Ba2ZnB6O12 (P-1, #2)
functional: DFT (r2SCAN)
net magnetic moment μ: 0.00 μB/atom

LaNi2SbO6 (P6_3/m, #176), compare: mixture
functional: LDA against the same mixture
formation energy with respect to competing phases (LDA): 29 meV atom⁻¹

Pr3Pt3Bi4 (I-43d, #220), compare: mixture
functional: PBEsol against the same mixture
formation energy with respect to competing phases (PBEsol): 33 meV atom⁻¹

RbCu2I3 (Cmcm, #63)
functional: HSEsol
net magnetic moment μ: 0.00 μB/atom